First-principles data

We ran LDA on Al₂STe₂ in Imm2 (at the lattice parameters of Ga₂STe₂) and found that its computed smallest direct gap is 2.348 eV.

We ran HSE06 on K₄IClBr₂ in I4̄ (+1.5% (001) biaxial strain) and found that its computed smallest direct gap is 4.982 eV.

We ran PBEsol on InBN₂ in P4̄m2 (uniaxial strain ∥ [001]: -1.5%) and found that its computed smallest direct gap is 0.874 eV.

We ran SOGGA11-X on In₂AgSbS₂ in I4̄m2 and found that its computed smallest direct gap is 1.772 eV.

When In6PAs3Sb2 in P-4m2 is calculated with MN15, the computed smallest direct gap is 0.602 eV.

When Sb₃InSe₂S₂Te₂ in Cm (at the lattice parameters of Sb₃GaSe₂S₂Te₂) is calculated with M05-2X, the computed smallest direct gap is 2.667 eV.

We ran evGW@r²SCAN on Mg₄Hg₂SeTe₅ in P3m1 (uniaxial strain ∥ [112̄0]: -1.6%) and found that its computed smallest direct gap is 0.812 eV.

We ran HSE06 on 33R-SiC in R3m (-1% biaxial strain in the (11-20) plane) and found that its computed smallest direct gap is 4.119 eV. When unstrained SiC (cubic, F-43m) is measured, the smallest direct gap is 6.0 eV (300 K).

When LiYSSe in Cmm2 is calculated with r2SCAN, the computed smallest direct gap is 2.388 eV.

When AlAgGeO₄ in I4̄ is calculated with DD-RSH-CAM, the computed smallest direct gap is 6.374 eV.

When YNa₂AsO₄ in P2/m is calculated with r2SCAN, the computed smallest direct gap is 2.235 eV.

When Ga₄AlAs₅ (gallium aluminum arsenide) in R3m is calculated with DD-r²SCANH, the computed smallest direct gap is 1.578 eV. As measured, Al0.2Ga0.8As (alloy, F-43m) has a band gap of 1.7 eV (film, host layers of quantum well solar cell).